{"compound": "Ru2YGeSi", "space_group": "I4mm", "system": "(100) facet, slab thickness = 6.2 Å", "method": "r2SCAN", "nearest-neighbor distance averaged over all atoms [Å]": 2.495, "slab thickness between the outermost nuclei [Å]": 4.384, "minimum nearest-neighbour distance [Å]": 2.282}
{"compound": "ZrSc2O", "space_group": "Cmmm", "system": "(100) facet, slab thickness = 9.5 Å", "method": "r2SCAN", "nearest-neighbor distance averaged over all atoms [Å]": 2.222, "slab thickness between the outermost nuclei [Å]": 7.532, "minimum nearest-neighbour distance [Å]": 2.165}
{"compound": "IrMnBaAs2", "space_group": "I-4m2", "system": "(100) facet, slab thickness = 3.9 Å", "method": "r2SCAN", "remark": "not the ground state", "nearest-neighbor distance averaged over all atoms [Å]": 2.580, "slab thickness between the outermost nuclei [Å]": 4.835, "minimum nearest-neighbour distance [Å]": 2.338}
{"compound": "Ni2PTe2", "space_group": "P63/mmc", "system": "free-standing 2D crystal, 3 monolayers", "method": "r2SCAN+D3(BJ)", "nearest-neighbor distance averaged over all atoms [Å]": 2.423, "thickness t measured between outermost atomic centres [Å]": 22.60, "average interlayer spacing [Å]": 8.678}
{"compound": "In2Au2Ca", "space_group": "I4/mmm", "system": "(100) facet, slab thickness = 8.6 Å", "method": "r2SCAN", "nearest-neighbor distance averaged over all atoms [Å]": 2.821, "slab thickness between the outermost nuclei [Å]": 7.128, "minimum nearest-neighbour distance [Å]": 2.701}
{"compound": "Mo4W2NbTa2", "space_group": "C2/m", "system": "(100) facet, slab thickness = 6.4 Å", "method": "r2SCAN", "nearest-neighbor distance averaged over all atoms [Å]": 2.640, "slab thickness between the outermost nuclei [Å]": 5.334, "minimum nearest-neighbour distance [Å]": 2.542}
{"compound": "Ga2Ti2Y", "space_group": "I4/mmm", "system": "(100) facet, slab thickness = 4.0 Å", "method": "r2SCAN", "nearest-neighbor distance averaged over all atoms [Å]": 2.641, "slab thickness between the outermost nuclei [Å]": 2.189, "minimum nearest-neighbour distance [Å]": 2.545}
{"compound": "Bi2RhY", "space_group": "P4/nmm", "system": "(100) facet, slab thickness = 11.3 Å", "method": "r2SCAN", "nearest-neighbor distance averaged over all atoms [Å]": 2.886, "slab thickness between the outermost nuclei [Å]": 9.916, "minimum nearest-neighbour distance [Å]": 2.637}
{"compound": "stannite-type HgCu2GeTe4", "system": "(100) facet, slab thickness = 15.3 Å", "method": "r2SCAN", "nearest-neighbor distance averaged over all atoms [Å]": 2.629, "slab thickness between the outermost nuclei [Å]": 15.89, "minimum nearest-neighbour distance [Å]": 2.487}
{"compound": "HgAg2GeTe4", "space_group": "I-42m", "system": "(100) facet, slab thickness = 9.5 Å", "method": "r2SCAN", "nearest-neighbor distance averaged over all atoms [Å]": 2.639, "slab thickness between the outermost nuclei [Å]": 9.749, "minimum nearest-neighbour distance [Å]": 2.544}
{"compound": "Al4RhY2Ge2", "space_group": "I4/mmm", "system": "(001) facet, slab thickness = 9.8 Å", "method": "r2SCAN", "nearest-neighbor distance averaged over all atoms [Å]": 2.668, "slab thickness between the outermost nuclei [Å]": 6.966, "minimum nearest-neighbour distance [Å]": 2.484}
{"compound": "ThCr2Si2-type barium iron arsenide", "system": "(101) facet, slab thickness = 3.7 Å", "method": "PBEsol", "nearest-neighbor distance averaged over all atoms [Å]": 2.518, "slab thickness between the outermost nuclei [Å]": 2.820, "minimum nearest-neighbour distance [Å]": 2.321}